First-principles data

cubic AlSiTi₃ (Pm-3m) by r²SCAN+SOC -> DOS near EF (about ±0.2 eV) 0.777 states/eV per atom
A15 GaMo₃ by SCAN -> DOS near EF (about ±0.2 eV) 0.435 states/eV per atom
tetragonal O₆Pb₂TaTi (P4/mmm), under uniaxial strain of +1.6% in the [110] direction, other dimensions fixed by GGA-PBE -> DOS near EF (about ±0.2 eV) 0.318 states/eV per atom, spin polarization near EF 25.96 %, energy relative to the unstrained structure 2.370 meV atom⁻¹, uniaxial tensile stress (negative in compression) 3.973 GPa
orthorhombic NbSi₆Ta₂ (C222) by RPBE -> DOS near EF (about ±0.2 eV) 0.368 states/eV per atom
RbCu4Te3 (P4/mmm), +4.5% biaxial strain in the (001) plane by r²SCAN -> DOS near EF (about ±0.2 eV) 0.366 states/eV per atom, energy relative to the unstrained structure 7.833 meV atom⁻¹, mean in-plane stress (negative in compression) 0.807 GPa
hexagonal HfMoN₂ (P-6m2) by LDA -> DOS near EF (about ±0.2 eV) 0.621 states/eV per atom, average vF 2.869 10⁵ m/s
trigonal AsIn₂N (P3m1), -0.5% equibiaxial strain in (10-10) by GGA-PBEsol -> DOS near EF (about ±0.2 eV) 0.193 states/eV per atom, energy relative to the unstrained structure 0.430 meV atom⁻¹, mean in-plane stress (negative in compression) -0.625 GPa
orthorhombic ordered W₀.₅Mo₀.₅N (Pmm2) by GGA-PBE -> DOS near EF (about ±0.2 eV) 0.501 states/eV per atom, average vF 5.695 10⁵ m/s
orthorhombic C₃GeSi₄ (Pmm2), external pressure of 4 GPa by rev-vdW-DF2 -> DOS near EF (about ±0.2 eV) 0.121 states/eV per atom
L12 Fe₃Pt (Pm-3m) by r²SCAN -> DOS near EF (about ±0.2 eV) 0.959 states/eV per atom, average vF 3.065 10⁵ m/s, spin polarization near EF -79.45 %, maximum atom-resolved spin moment 3.051 μ_B [measured: ordered moment 2.7 μB (ordered fcc, for Fe)]
rhombohedral CaCdGe₂Li₄ (R-3m), +2% equibiaxial strain in (0001) by revTPSS -> DOS near EF (about ±0.2 eV) 0.236 states/eV per atom
tetragonal Fe₂O₆SrZr (P4/mmm), external pressure of 9 GPa by r²SCAN -> DOS near EF (about ±0.2 eV) 0.321 states/eV per atom, spin polarization near EF -83.82 %, maximum atom-resolved spin moment 0.928 μ_B
HfTaSi2 (Pmmn) by GGA-PBE -> DOS near EF (about ±0.2 eV) 0.412 states/eV per atom
cubic FeN (Fm-3m) by WC (remark: not the ground state) -> DOS near EF (about ±0.2 eV) 1.227 states/eV per atom, average vF 2.748 10⁵ m/s, spin polarization near EF -52.57 %, maximum atom-resolved spin moment 1.543 μ_B
tetragonal CuGaN₂Rb (P-4m2) by LDA -> DOS near EF (about ±0.2 eV) 0.772 states/eV per atom
trigonal LaY (P3m1), +1.5% [1-100]/[11-20] shear strain by r²SCAN -> DOS near EF (about ±0.2 eV) 1.494 states/eV per atom, energy relative to the unstrained structure 0.348 meV atom⁻¹, τ 0.221 GPa